Computed values

At the r2SCAN level, LaZrF7 (P21) shows a modulus of rigidity (G) of 22.5 GPa, a modulus of elasticity in tension of 57.4 GPa, a Poisson's ratio of 0.28, a density of 3.84 g/cm³, an incompressibility K of 39.8 GPa and a universal elastic anisotropy index of 4.1.
According to r2SCAN+rVV10, Ag3NbS4 (P-43m) has a modulus of rigidity (G) of 11.4 GPa, a modulus of elasticity in tension of 29.9 GPa, a Poisson's ratio of 0.31, a density of 4.21 g/cm³, an incompressibility K of 26.8 GPa and a universal elastic anisotropy index of 2.5.
At the r2SCAN level, Sc5Ni2Te2 (Pnma) shows a modulus of rigidity (G) of 41.5 GPa, a modulus of elasticity in tension of 105 GPa, a Poisson's ratio of 0.27, a density of 5.26 g/cm³, an incompressibility K of 76.1 GPa and a universal elastic anisotropy index of 0.23.
At the r2SCAN level, Br1 Pr3 S8 Si2 (C2/c) shows a modulus of rigidity (G) of 20.6 GPa, a modulus of elasticity in tension of 54.6 GPa, a Poisson's ratio of 0.32, a density of 4.02 g/cm³, an incompressibility K of 49.5 GPa and a universal elastic anisotropy index of 1.1. When it is measured, the density is 4.168 g/cm³ (single crystal, X-ray density).
At the r2SCAN level, Ag2 Cu1 Sr2 (C2/m) shows a modulus of rigidity (G) of 16.4 GPa, a modulus of elasticity in tension of 42.4 GPa, a Poisson's ratio of 0.30, a density of 5.53 g/cm³, an incompressibility K of 33.4 GPa and a universal elastic anisotropy index of 0.29.
At the r2SCAN level, P1 S1 Tb1 (Pnma) shows a modulus of rigidity (G) of 57.0 GPa, a modulus of elasticity in tension of 140 GPa, a Poisson's ratio of 0.23, a density of 6.10 g/cm³, an incompressibility K of 87.5 GPa and a universal elastic anisotropy index of 0.37.
At the r2SCAN level, ordered IrGe₀.₇₅Si₀.₂₅ (Pm) shows a modulus of rigidity (G) of 71.2 GPa, a modulus of elasticity in tension of 190 GPa, a Poisson's ratio of 0.34, a density of 13.8 g/cm³, an incompressibility K of 184 GPa and a universal elastic anisotropy index of 1.4.
According to r2SCAN, Ir8Zn (I4/mmm) has a modulus of rigidity (G) of 173 GPa, a modulus of elasticity in tension of 441 GPa, a Poisson's ratio of 0.28, a density of 20.8 g/cm³, an incompressibility K of 329 GPa and a universal elastic anisotropy index of 0.10.
According to r2SCAN, Ru5 Ta1 Ti4 (P4/mmm) has a modulus of rigidity (G) of 116 GPa, a modulus of elasticity in tension of 299 GPa, a Poisson's ratio of 0.29, a density of 9.94 g/cm³, an incompressibility K of 237 GPa and a universal elastic anisotropy index of 0.26.
At the r2SCAN level, Cu3 O12 Pt4 Y1 (Im3̄) shows a modulus of rigidity (G) of 51.5 GPa, a modulus of elasticity in tension of 144 GPa, a Poisson's ratio of 0.39, a density of 9.69 g/cm³, an incompressibility K of 225 GPa and a universal elastic anisotropy index of 0.19.
At the r2SCAN level, Mg1 Pd6 Zr1 (P4/mmm) shows a modulus of rigidity (G) of 58.5 GPa, a modulus of elasticity in tension of 157 GPa, a Poisson's ratio of 0.34, a density of 10 g/cm³, an incompressibility K of 161 GPa and a universal elastic anisotropy index of 1.6.
According to r2SCAN, Pt2 Rh3 Ru4 (C2/m) has a modulus of rigidity (G) of 179 GPa, a modulus of elasticity in tension of 449 GPa, a Poisson's ratio of 0.25, a density of 14.6 g/cm³, an incompressibility K of 302 GPa and a universal elastic anisotropy index of 0.25.
At the r2SCAN level, Bi2 O6 Sc1 Y1 (R3) shows a modulus of rigidity (G) of 29.8 GPa, a modulus of elasticity in tension of 77.6 GPa, a Poisson's ratio of 0.30, a density of 7.24 g/cm³, an incompressibility K of 62.0 GPa and a universal elastic anisotropy index of 2.3.
According to r2SCAN+rVV10, C₁₆H₁₈N₂O₉ (P1) has a modulus of rigidity (G) of 7.4 GPa, a modulus of elasticity in tension of 19.3 GPa, a Poisson's ratio of 0.31, a density of 1.60 g/cm³, an incompressibility K of 14.5 GPa and a universal elastic anisotropy index of 6.3.
According to r2SCAN, Nb1 Ni4 P2 (P4₂/mnm) has a modulus of rigidity (G) of 93.3 GPa, a modulus of elasticity in tension of 247 GPa, a Poisson's ratio of 0.32, a density of 7.99 g/cm³, an incompressibility K of 230 GPa and a universal elastic anisotropy index of 0.14.
According to r2SCAN, Ca2 O8 Se3 (P1̄) has a modulus of rigidity (G) of 23.4 GPa, a modulus of elasticity in tension of 58.6 GPa, a Poisson's ratio of 0.25, a density of 3.78 g/cm³, an incompressibility K of 36.3 GPa and a universal elastic anisotropy index of 1.1.
According to r2SCAN, C1 N1 S2 Ti4 (P3̄m1) has a modulus of rigidity (G) of 133 GPa, a modulus of elasticity in tension of 324 GPa, a Poisson's ratio of 0.22, a density of 4.75 g/cm³, an incompressibility K of 189 GPa and a universal elastic anisotropy index of 0.07.
At the r2SCAN+U level, Ca7 Mn5 O23 Sr1 Ti3 (P1) shows a modulus of rigidity (G) of 85.5 GPa, a modulus of elasticity in tension of 219 GPa, a Poisson's ratio of 0.28, a density of 4.38 g/cm³, an incompressibility K of 167 GPa and a universal elastic anisotropy index of 0.16.
According to r2SCAN, Ag6 Ge1 Mg5 (Immm) has a modulus of rigidity (G) of 22.3 GPa, a modulus of elasticity in tension of 60.6 GPa, a Poisson's ratio of 0.36, a density of 6.51 g/cm³, an incompressibility K of 72.7 GPa and a universal elastic anisotropy index of 10.
According to r2SCAN+rVV10, SrMgSn2Se4 (P2/m) has a modulus of rigidity (G) of 29.4 GPa, a modulus of elasticity in tension of 74.7 GPa, a Poisson's ratio of 0.27, a density of 5.19 g/cm³, an incompressibility K of 54.5 GPa and a universal elastic anisotropy index of 1.2.
According to r2SCAN, Cu2 Ga1 La1 Ni1 (Imm2) has a modulus of rigidity (G) of 17.4 GPa, a modulus of elasticity in tension of 49.3 GPa, a Poisson's ratio of 0.42, a density of 7.64 g/cm³, an incompressibility K of 97.8 GPa and a universal elastic anisotropy index of 8.6.
According to r2SCAN+U, Ba1 La1 Mn1 O4 (Pnma) has a modulus of rigidity (G) of 63.6 GPa, a modulus of elasticity in tension of 163 GPa, a Poisson's ratio of 0.28, a density of 6.38 g/cm³, an incompressibility K of 126 GPa and a universal elastic anisotropy index of 0.09.
At the r2SCAN level, O6 Si1 Te1 Zn1 (P3̄1c) shows a modulus of rigidity (G) of 77.1 GPa, a modulus of elasticity in tension of 200 GPa, a Poisson's ratio of 0.30, a density of 5.72 g/cm³, an incompressibility K of 153 GPa and a universal elastic anisotropy index of 1.3.
According to r2SCAN+rVV10, C₉H₁₄Br₂N₄ (P2₁/m) has a modulus of rigidity (G) of 6.2 GPa, a modulus of elasticity in tension of 16.0 GPa, a Poisson's ratio of 0.30, a density of 1.89 g/cm³, an incompressibility K of 12.8 GPa and a universal elastic anisotropy index of 1.2.
At the r2SCAN+rVV10 level, Ba2 Bi2 Mg1 (Cmc2₁) shows a modulus of rigidity (G) of 16.8 GPa, a modulus of elasticity in tension of 42.3 GPa, a Poisson's ratio of 0.26, a density of 5.98 g/cm³, an incompressibility K of 28.7 GPa and a universal elastic anisotropy index of 0.85.
According to r2SCAN, Ba1 Pd6 Sn4 (P6̄m2) has a modulus of rigidity (G) of 23.9 GPa, a modulus of elasticity in tension of 66.9 GPa, a Poisson's ratio of 0.40, a density of 9.37 g/cm³, an incompressibility K of 108 GPa and a universal elastic anisotropy index of 0.28.
According to r2SCAN, Co6 Pt1 Rh1 (P6̄m2) has a modulus of rigidity (G) of 82.8 GPa, a modulus of elasticity in tension of 222 GPa, a Poisson's ratio of 0.34, a density of 11.4 g/cm³, an incompressibility K of 229 GPa and a universal elastic anisotropy index of 0.34.
According to r2SCAN, ordered ZnIn₀.₅Ga₂.₅ (Immm) has a modulus of rigidity (G) of 11.4 GPa, a modulus of elasticity in tension of 32.1 GPa, a Poisson's ratio of 0.40, a density of 6.66 g/cm³, an incompressibility K of 54.8 GPa and a universal elastic anisotropy index of 0.68.
According to r2SCAN, Ca1 Pt2 Sc1 Zn2 (P3̄m1) has a modulus of rigidity (G) of 21.7 GPa, a modulus of elasticity in tension of 59.7 GPa, a Poisson's ratio of 0.38, a density of 8.74 g/cm³, an incompressibility K of 71.7 GPa and a universal elastic anisotropy index of 1.1.
At the r2SCAN level, La3 O24 Y13 (C2) shows a modulus of rigidity (G) of 59.2 GPa, a modulus of elasticity in tension of 156 GPa, a Poisson's ratio of 0.32, a density of 5.22 g/cm³, an incompressibility K of 141 GPa and a universal elastic anisotropy index of 0.11.
At the r2SCAN level, Sb2 Si1 Ti5 (I4/mcm) shows a modulus of rigidity (G) of 72.9 GPa, a modulus of elasticity in tension of 184 GPa, a Poisson's ratio of 0.27, a density of 6.14 g/cm³, an incompressibility K of 130 GPa and a universal elastic anisotropy index of 0.19.
According to r2SCAN, La2O2(CN2) (P63/mmc) has a modulus of rigidity (G) of 18.1 GPa, a modulus of elasticity in tension of 51.3 GPa, a Poisson's ratio of 0.42, a density of 4.99 g/cm³, an incompressibility K of 105 GPa and a universal elastic anisotropy index of 11.